Simulation summary

Task: estimate the PBEsol result for hexagonal ZrN (P6_3/mmc).
Answer: mean density of states in a window of roughly ±0.2 eV centred on EF 0.256 states/eV per atom

Q: What does LDA give for hexagonal NbC(10-10) (P6_3/mmc) (thickness t = 12.8 Å)?
A: The mean density of states in a window of roughly ±0.2 eV centred on EF is 0.499 states/eV per atom.

Task: estimate the PBE+D3(BJ) result for a two-dimensional structure of α-AgF2 (number of layers: 1).
Answer: average nearest-neighbour interatomic distance 2.100 Å, distance between the outermost atomic planes 1.841 Å, a-axis length 3.946 Å and b-axis lattice constant 5.980 Å

Task: estimate the PBE+D3(BJ) result for the point defect Al_Ga (site 1 of 4) in trigonal ordered GaSe0.75S0.25 (P3m1) (1 in every 16 substituted) (remark: doubtful).
Answer: substitution energy E_sub -0.22 eV

Task: estimate the PBEsol result for orthorhombic PdAg2ZnAl4(010) (Amm2) (thickness t = 5.9 Å).
Answer: work function 4.41 eV

Q: What does r2SCAN give for the point defect Ga_Si (site 2 of 5) in monoclinic ordered Si2.5Ge0.5N4 (Cc) (1 in every 10 substituted) (remark: doubtful: the moment doesn't fit the electron count, so bands are partly filled on this k-mesh)?
A: The net magnetic moment of the simulation cell (spin only) is 0.500 μ_B and the highest spin moment of any atom is 0.219 μ_B.

Q: What does PBEsol give for the neutral point defect Vac_Ga (next to 9 Al and 3 Ga) in monoclinic ordered Ga0.5Al0.5 (Pm) (supercell size: 32 atoms, chemical potential limit: Ga-rich)?
A: The ΔEf is 0.53 eV.

Task: estimate the PBE result for the neutral point defect Vac_In (6-fold site) in trigonal Ni2In3 (P-3m1) (30 atoms/cell).
Answer: mean density of states in a window of roughly ±0.4 eV centred on EF 0.404 states/eV per atom